Calculated properties

hybrid DFT (HSE06) run on NiAg₈ in I4/mmm, Au_{Ag} (next to 10 Ag and 2 Ni), substituted fraction x = 1/24 finished: near-Fermi-level density of states (DOS, window half-width ≈ 0.4 eV) = 0.229 states/eV per atom
DFT (r2SCAN) run on NiZn2Al6 in P-62m, (10-10) surface, 17.9 Å film finished: vacuum work function = 4.5 eV
N12 run on CaZnSiGeN₄ in I4̄ finished: calculated energy gap = 2.6 eV
N12 run on Ti₂GaN MAX phase finished: near-Fermi-level density of states (DOS, window half-width ≈ 0.4 eV) = 0.461 states/eV per atom